Crystal, Case, Method, Remark, Result
gaseous CoEt(CO)4, name: tetracarbonyl(ethyl)cobalt, ωB97M-V without VV10//ωB97X-D3(BJ), -, dipole moment 0.18 D
gaseous Fe(C11H11ClSi) (C11H11ClSi has SMILES C[Si](Cl)(c1ccc[cH-]1)c1ccc[cH-]1), "from the crystal with space group Cc, 2 formula units per primitive cell", rev-vdW-DF2, -, dipole moment 2.48 D; lowest harmonic vibrational frequency 75 cm⁻¹; mean distance between bonded iron and carbon atoms 2.035 Å
gaseous Ta(CH3CH2O)I4, -, ωB97X-D3(BJ), -, dipole moment 4.28 D
gaseous Sr(C13H23)2(thf) (C13H23 has SMILES C=C(C=C([CH2-])C(C)(C)C)C(C)(C)C), "of the crystal in space group P-1, Z = 4 (primitive cell)", rev-vdW-DF2, -, dipole moment 5.15 D; mean distance between bonded strontium and oxygen atoms 2.570 Å; mean distance between bonded strontium and carbon atoms 2.870 Å
gaseous SeCl(NEt2), name: chloro(diethylamido)selenium, ωB97M-V without VV10//ωB97X-D3(BJ), -, dipole moment 2.59 D
gaseous RhH(C2H4)2(CH3O)(acac), acac: acetylacetonate, ωB97X-D3(BJ), -, dipole moment 3.13 D
gaseous Pt(CH3)2(NH2)2(CO), -, ωB97X-D3(BJ), -, dipole moment 1.86 D
gaseous Mg2(NiPr2)2(tBu)2, "of the crystal in space group P21/c, Z = 4 (primitive cell)", rev-vdW-DF2, -, dipole moment 0.77 D; mean distance between bonded magnesium and carbon atoms 2.155 Å; mean distance between bonded magnesium and nitrogen atoms 2.115 Å; mean Mg···Mg distance of bridged pairs 2.908 Å
gaseous SiHCl2OC(CH3)(O), -, ωB97X-D3(BJ), -, dipole moment 2.31 D
gaseous WH(PH2)(CO)5, -, ωB97X-D3(BJ), "a species has a lower, rearranged form", dipole moment 1.26 D
gaseous Mo(OOH)Br3, -, ωB97X-D3(BJ), -, dipole moment 2.85 D
gaseous Sn(C12H28NP2SeTe)2 (C12H28NP2SeTe has SMILES CC(C)P(=[Se])(N=P([Te-])(C(C)C)C(C)C)C(C)C), "of the crystal in space group P21/c, Z = 4 (primitive cell)", rev-vdW-DF2, -, dipole moment 2.40 D; mean distance between bonded tin and selenium atoms 2.988 Å; mean distance between bonded tin and tellurium atoms 2.936 Å
gaseous Co(NH2)Cp, -, ωB97X-D3(BJ), -, dipole moment 0.69 D
gaseous RuO(OH)2F2, -, ωB97X-D3(BJ), -, dipole moment 0.53 D
gaseous WO2(OH)Cl, -, ωB97X-D3(BJ), -, dipole moment 3.18 D
gaseous BiNi(thd)2(hfac)3, "from the crystalline phase in P21/c with Z_prim = 4, one ordered configuration of the disordered structure", rev-vdW-DF2, -, dipole moment 12.90 D; mean distance between bonded nickel and oxygen atoms 2.018 Å; mean distance between bonded bismuth and oxygen atoms 2.414 Å
gaseous Rh(GeH2Cl)(CO)2, -, ωB97X-D3(BJ), -, dipole moment 0.92 D
gaseous Co(EtCp)(HCOO), -, ωB97X-D3(BJ), a ground state's spin is unsure, dipole moment 1.07 D
gaseous Mg4(OiPr)4(Me)4, "of the crystal in space group P2/c, Z = 2 (primitive cell)", rev-vdW-DF2, -, dipole moment 0.01 D; lowest harmonic vibrational frequency 44 cm⁻¹; mean distance between bonded magnesium and carbon atoms 2.104 Å; mean distance between bonded magnesium and oxygen atoms 2.065 Å; mean Mg···Mg distance of bridged pairs 3.037 Å
gaseous RuBrF4, -, ωB97X-D3(BJ), -, dipole moment 1.57 D
gaseous In(OH)(Me-amd)2, "name: bis(N,N'-dimethylacetamidinato)(hydroxo)indium", ωB97M-V without VV10//ωB97X-D3(BJ), -, dipole moment 4.18 D
gaseous Zr(C15H28N3)(NMe2)3 (C15H28N3 has SMILES CN(C)C(=NC1CCCCC1)[N-]C1CCCCC1), "from the crystal with space group P21/c, 4 formula units per primitive cell, hypothetical packing copied from the Ti analogue", rev-vdW-DF2, -, dipole moment 3.48 D; mean distance between bonded zirconium and nitrogen atoms 2.163 Å
gaseous Al(iPr-amd)(C2H5)2, "iPr-amd: N,N'-diisopropylacetamidinate", ωB97X-D3(BJ), -, dipole moment 3.73 D
gaseous Rh(CH3)3, -, ωB97X-D3(BJ), -, dipole moment 1.23 D